Simulation summary

Cl-terminated Si0.5Ge0.5(100)-(2×1) (one Cl per dimer atom), surface Ge atom (bonded to 2 Si and Ge, and to C of the adsorbate; 1.9 Å below the adsorbate-free surface's top heavy atom) beside reacted ZnEt2 (split into C2H5ClZn (with Cl from the slab, on Cl) and C2H5 (on Ge)), adsorbate coverage of 0.82 per nm²
functional: r2SCAN+rVV10
remark: one random arrangement of the alloy; other products may be lower
shortest Ge-Si bond distance: 2.43 Å
longest Ge–Si bond: 2.45 Å
bonded Ge–Ge distance: 2.46 Å
d(Ge–C_ads): 1.98 Å